At the PET-OMat-S (machine-learned potential) level, orthorhombic GaAl<sub>2</sub>As<sub>2</sub>Sb (#44) shows a formation energy of -0.33 eV per atom.
According to DFT-LDA, orthorhombic WMo<sub>4</sub>Ge<sub>10</sub> (#69) (remark: doubtful: it includes the strain energy of another functional's geometry) has a formation energy of -0.15 eV per atom.
According to vdW-DF-cx, monoclinic CsK<sub>2</sub>Cr<sub>3</sub>Te<sub>6</sub> (#12) (remark: doubtful: it includes the strain energy of another functional's geometry) has a formation energy of -0.55 eV per atom.
At the r²SCAN level, orthorhombic Rb<sub>2</sub>LiSb (#63) shows a formation energy of -0.61 eV per atom.
At the r²SCAN-L level, Cu2CrS4 (I-42m) (remark: doubtful: it includes the strain energy of another functional's geometry) shows a formation energy of -0.46 eV per atom.
At the r²SCAN level, Zr2FePtSbAs (Cc) shows a formation energy of -0.84 eV per atom.
At the r²SCAN+rVV10 level, monoclinic Ti<sub>5</sub>O (#15) shows a formation energy of -1.06 eV per atom.
According to HSE, Ta<sub>2</sub>AlC MAX phase (remark: doubtful: it includes the strain energy of another functional's geometry) has a formation energy of -0.66 eV per atom.
According to GGA-PBEsol, LaTeSe2O (P4/nmm) has a formation energy of -1.61 eV per atom.
According to GGA-PBEsol, CeY3Rh4P4 (C2) has a formation energy of -1.30 eV per atom.
At the r²SCAN level, triclinic SrSbVO<sub>5</sub> (#2) shows a formation energy of -2.57 eV per atom.
According to DFT-LDA, cubic BaGe<sub>2</sub> (#212) (remark: doubtful: it includes the strain energy of another functional's geometry) has a formation energy of -0.56 eV per atom.
According to SCAN+rVV10, rhombohedral In<sub>4</sub>P<sub>3</sub>Sb (#160) (remark: doubtful: it includes the strain energy of another functional's geometry) has a formation energy of -0.23 eV per atom.
At the rMS-RPBEl level, monoclinic Ca<sub>3</sub>Pd<sub>2</sub>As<sub>4</sub> (#12) (remark: doubtful: it includes the strain energy of another functional's geometry) shows a formation energy of -0.90 eV per atom.
According to GGA-PBEsol, Ga2Al6As6BiSb (Cm) has a formation energy of -0.25 eV per atom.
According to r²SCAN+rVV10, monoclinic Pd<sub>4</sub>AgO<sub>8</sub> (#12) (remark: doubtful: it includes the strain energy of another functional's geometry) has a formation energy of -0.41 eV per atom.